Al2 Ga1 O6 Sc1 [R3], Sn_Sc, substituted fraction x = 1/4 | PBEsol | net spin magnetization integrated over the cell 0.925 μ_B | largest local magnetic moment (spin contribution) 0.319 μ_B
Mo1 Se8 W3 [Pmm2], V_W^0 (site 3 of 3), calculated in a cell of 24 atoms | PBE+D3(BJ) (remark: doubtful) | net spin magnetization integrated over the cell 0.288 μ_B | largest local magnetic moment (spin contribution) 0.046 μ_B
Li2ScInO4 [I-4m2], Mn substituting for Li (site 1 of 2), 1 in 8 | r2SCAN (remark: doubtful: the moment doesn't fit the electron count, so bands are partly filled on this k-mesh) | net spin magnetization integrated over the cell 5.03 μ_B | largest local magnetic moment (spin contribution) 4.170 μ_B
Mo4 S1 Se3 Te4 [P3m1], Mo_Se^0 (site 3 of 3), calculated in a cell of 48 atoms | vdW-DF-cx | net spin magnetization integrated over the cell 1.998 μ_B | largest local magnetic moment (spin contribution) 1.363 μ_B
Ge3 N8 Si3 [R3], V_N^0 (next to 1 Ge and 2 Si), calculated in a cell of 28 atoms | PBEsol | net spin magnetization integrated over the cell 1 μ_B | largest local magnetic moment (spin contribution) 0.083 μ_B
C3 Si2 [I-4m2], B_C (site 4 of 4), substituted fraction x = 1/30 | PBE (remark: doubtful) | net spin magnetization integrated over the cell 0.450 μ_B | largest local magnetic moment (spin contribution) 0.060 μ_B
BaSr4O5 [Immm], neutral O vacancy (site 1 of 3), 30-atom cell | PBEsol (remark: doubtful: the moment doesn't fit the electron count, so bands are partly filled on this k-mesh) | net spin magnetization integrated over the cell 0.666 μ_B | largest local magnetic moment (spin contribution) 0.020 μ_B
Ca1 F2 Na2 O1 [P4/mmm], K_Ca, biaxially strained by +1% in the ordered crystal's own (001) plane, 1 out of 4 | PBEsol (remark: doubtful) | net spin magnetization integrated over the cell 0.999 μ_B
Al1 Ga2 In1 O6 [R3], Zn_Ga (site 1 of 2), substituted fraction x = 1/8 | PBE (remark: doubtful) | net spin magnetization integrated over the cell 1 μ_B
Ge1 N4 Si2 [Pm], Se_N (site 6 of 8), substituted fraction x = 1/16 | PBEsol | net spin magnetization integrated over the cell 1 μ_B | largest local magnetic moment (spin contribution) 0.117 μ_B
As1 Ga3 P1 Sb1 [P3m1], Sn_Ga (next to 1 As and 3 P), substituted fraction x = 1/12 | PBE (remark: doubtful) | net spin magnetization integrated over the cell 0.197 μ_B | largest local magnetic moment (spin contribution) 0.024 μ_B
As1 Ga3 Sb2 [Cm], V_Ga^0 (next to 1 As and 3 Sb), calculated in a cell of 30 atoms | HSE06 | net spin magnetization integrated over the cell 1 μ_B | largest local magnetic moment (spin contribution) 0.154 μ_B
As1 Ga2 P1 [P3m1], V_P^0, calculated in a cell of 36 atoms | PBE (remark: doubtful) | net spin magnetization integrated over the cell 0.246 μ_B | largest local magnetic moment (spin contribution) 0.021 μ_B
Cd1 S3 Te3 Zn5 [P3m1], V_Zn^0 (site 5 of 5), calculated in a cell of 36 atoms | LDA (remark: doubtful) | net spin magnetization integrated over the cell 0.162 μ_B | largest local magnetic moment (spin contribution) 0.021 μ_B
K6 O7 Si2 [P2_1/c], V_K^0 (site 1 of 3), calculated in a cell of 30 atoms | WC | net spin magnetization integrated over the cell 1 μ_B | largest local magnetic moment (spin contribution) 0.113 μ_B
Cd1 Se2 Zn1 [R3m], V_Zn^0, calculated in a cell of 28 atoms | PBE (remark: doubtful) | net spin magnetization integrated over the cell 0.001 μ_B
Y2TaNbO8 [P2], N substituting for O (site 3 of 4), 12.5% N | r2SCAN | net spin magnetization integrated over the cell 1 μ_B
Cu2 In1 O4 Sc1 [P-3m1], V_In^0, calculated in a cell of 32 atoms | PBEsol | net spin magnetization integrated over the cell 3 μ_B | largest local magnetic moment (spin contribution) 0.220 μ_B
CdHg2Te3 [P3m1], Bi substituting for Te (next to 1 Cd and 3 Hg), 1 in 12 | PBE0 (remark: doubtful) | net spin magnetization integrated over the cell 0.000 μ_B | largest local magnetic moment (spin contribution) 0.000 μ_B
4H-ZnS, As_S (site 2 of 2), substituted fraction x = 1/16 | PBE (remark: doubtful: the moment doesn't fit the electron count, so bands are partly filled on this k-mesh) | net spin magnetization integrated over the cell 0.556 μ_B | largest local magnetic moment (spin contribution) 0.274 μ_B
O2 Si1 [P1], N_O (site 3 of 8), substituted fraction x = 1/16 | PBEsol | net spin magnetization integrated over the cell 1 μ_B | largest local magnetic moment (spin contribution) 0.290 μ_B
GeSiS2Se2 [P1], Br substituting for Se, 1 in 12 | vdW-DF-cx | net spin magnetization integrated over the cell 1 μ_B | largest local magnetic moment (spin contribution) 0.222 μ_B
Ba1 F4 Sn1 [P4/nmm], In_Sn, substituted fraction x = 1/4 | LDA | net spin magnetization integrated over the cell 1 μ_B | largest local magnetic moment (spin contribution) 0.255 μ_B
Al1 P1 [I-4m2], V_P^0, 32-atom supercell at -2% (001) epitaxial strain | PBE+D3(BJ) | net spin magnetization integrated over the cell 0.926 μ_B | largest local magnetic moment (spin contribution) 0.160 μ_B
In2GaAlN4 [Pm], neutral Al vacancy, 32-atom cell | r2SCAN | net spin magnetization integrated over the cell 3 μ_B | largest local magnetic moment (spin contribution) 0.546 μ_B
C1 Ge5 Si6 [Pmm2], In_Si (site 2 of 4), substituted fraction x = 1/12 | WC (remark: doubtful) | net spin magnetization integrated over the cell 0.000 μ_B | largest local magnetic moment (spin contribution) 0.000 μ_B
Cd3 S1 Se1 Te1 [P3m1], Sb_Te, biaxially strained by -1.5% in the ordered crystal's own (0001) plane, 1 out of 4 | PBEsol (remark: doubtful: the moment doesn't fit the electron count, so bands are partly filled on this k-mesh) | net spin magnetization integrated over the cell 0.666 μ_B | largest local magnetic moment (spin contribution) 0.141 μ_B
Ta2O5 [Pmmn], N substituting for O (site 3 of 3), 10% N | PBE (remark: doubtful: the moment doesn't fit the electron count, so bands are partly filled on this k-mesh) | net spin magnetization integrated over the cell 0.716 μ_B | largest local magnetic moment (spin contribution) 0.195 μ_B
SnPtS2Se2 [P2/m], neutral Sn vacancy, 24-atom cell | PBE (remark: doubtful: the moment doesn't fit the electron count, so bands are partly filled on this k-mesh) | net spin magnetization integrated over the cell 0.852 μ_B | largest local magnetic moment (spin contribution) 0.090 μ_B
MgZnO2 [P3m1], Mn substituting for Zn (site 3 of 3), 11.1% Mn | r2SCAN | net spin magnetization integrated over the cell 5 μ_B | largest local magnetic moment (spin contribution) 3.959 μ_B
F1 H6 Na1 O6 Te1 [R3], V_H^0 (site 1 of 2), calculated in a cell of 30 atoms | PBE | net spin magnetization integrated over the cell 1 μ_B
chalcopyrite MgSiN2 [I-42d], neutral N vacancy, 32-atom cell | MS2 | net spin magnetization integrated over the cell 1 μ_B | largest local magnetic moment (spin contribution) 0.131 μ_B